Calculated properties

Calculations on Al substituting for Cd (12-fold site) in KCd13 (Fm-3c) (1 in 26) with PBE (remark: doubtful: the k-mesh, or the interpolation on it, may be too coarse) yield a density of states within about 0.4 eV of the Fermi level of 0.213 states/eV per atom. With optB86b-vdW, we obtain for hexagonal titanium diboride a density of states within about 0.4 eV of the Fermi level of 0.131 states/eV per atom. With PBE, we obtain for PtNi3GeSi3 (Pm, no. 6) a density of states within about 0.4 eV of the Fermi level of 0.304 states/eV per atom. With r2SCAN, we obtain for Sb_Sn in SrSnP (P4/nmm, no. 129) (Sb doping level: 12.5%) a density of states within about 0.4 eV of the Fermi level of 0.251 states/eV per atom. With vdW-DF, we obtain for a neutral O interstitial in Ta6CN2 (P312) (27-atom cell) a density of states within about 0.4 eV of the Fermi level of 0.362 states/eV per atom. With PBE, we obtain for Au (Fm-3m) (remark: doubtful) a density of states within about 0.4 eV of the Fermi level of 0.348 states/eV per atom. With PBE+D3(BJ), we obtain for WPtTe4 (P2_1/m, no. 11) a density of states within about 0.4 eV of the Fermi level of 0.452 states/eV per atom. With r2SCAN+SOC, we obtain for β-tin (I4_1/amd, no. 141) a density of states within about 0.4 eV of the Fermi level of 0.434 states/eV per atom. Calculations on Co_Ti in NaTiO2 (R3m, no. 160) (site fraction 1/7) with r2SCAN+rVV10 yield a density of states within about 0.4 eV of the Fermi level of 0.205 states/eV per atom, a spin polarisation near the Fermi level of 80.00 %, a net spin moment of the cell of 6 μB and a largest spin moment on one atom of 2.014 μB. Calculations on neutral Va_Sn (site 3 of 4) in ordered Sn0.5Ge0.25Si0.25 (P3m1, no. 156) (32-atom simulation cell) with LDA yield a density of states within about 0.4 eV of the Fermi level of 0.252 states/eV per atom. With r2SCAN, we obtain for TiMo3Fe8 (P3m1, no. 156) a density of states within about 0.4 eV of the Fermi level of 1.338 states/eV per atom. Calculations on Si substituting for Al (next to 6 Al, 2 Ni and 3 Pt) in PtNiAl3 (Cm) (under -0.5% of biaxial strain in the (11-20) plane, 1 in 18) with r2SCAN yield a density of states within about 0.4 eV of the Fermi level of 0.210 states/eV per atom.